With DFT-PBEsol, we obtain for a lone Ni atom adsorbed on Rh(111) with both in-plane lattice constants expanded by 3% a distance to the nearest Rh atom (at the easiest hop's saddle) of 2.29 Å, a height above the clean surface's outermost atom (at the easiest hop's saddle) of 1.71 Å, a Bader charge (at the easiest hop's saddle) of 0.15 e and a magnitude of its Hirshfeld spin moment (at the easiest hop's saddle) of 0.53 μB.

With PBE0-D3(BJ) on r2SCAN+rVV10 geometries, we obtain for the reaction Si-H + HCl → Si-Cl + H2 of one molecule with one Si-H bond in amorphous Si$_{46}$N$_{32}$C$_{26}$H$_{28}$ (SiCN:H, [H] = 21 at.%) (at one 1.49 Å bond picked for a low transition state and for a low product, with the attacked Si bonded to 1 H, 2 N and 1 C, and the leaving H to 1 Si) (remark: the same calculation in r2SCAN+rVV10 missed its lab check on reaction energies; the glass is a bond-switching model; this glass's gap and easiest reactions may be those of defects) a reaction energy (from the free gas and the empty glass, with the by-product removed to the gas, negative if favourable) of -1.18 eV.

With PBEsol (partly with r2SCAN force constants) + T-matrix and Boltzmann transport, we obtain for a substitutional La impurity at the B site in zinc-blende boron nitride (charge +2, no free-carrier scattering, 1e20 defects/cm³) (remark: the same calculation in r2SCAN missed its lab check on dopants that give free carriers; from a small supercell, whose images affect the defect strongly) a mean phonon-defect scattering rate from the mass change alone (3 THz) of 4.3 ns⁻¹, a mean phonon-defect scattering rate from the mass change alone (4 THz) of 26 ns⁻¹, a mean phonon-defect scattering rate from the mass change alone (6 THz) of 1000 ns⁻¹, a mean phonon-defect scattering rate from the mass change alone (8 THz) of 170 ns⁻¹, a mean phonon-defect scattering rate from the mass change alone (12 THz) of 60 ns⁻¹ and a mean phonon-defect scattering rate from the mass change alone (16 THz) of 59 ns⁻¹.

Calculations on a Hf atom (bonded to 5 O at 2.03 to 2.46 Å and 1 N at 2.08 Å; bonded to the added N; 0.3 Å into the amorphous HfO2 from the interface) at an O vacancy with added N (charge -1; 0.9 Å into the amorphous InGaZn4O7 from the interface) in a stack of amorphous HfO2 on amorphous InGaZn4O7 with r2SCAN ΔSCF on HSE06 geometries (remark: atoms' shifts narrowly missed their lab check; one small model of the interface; the frozen core made Hf's shifts 21% too large in test molecules) yield a core-level Hf 4f binding-energy shift (relative to the mean line inside the amorphous HfO2 without the defect) of -0.45 eV.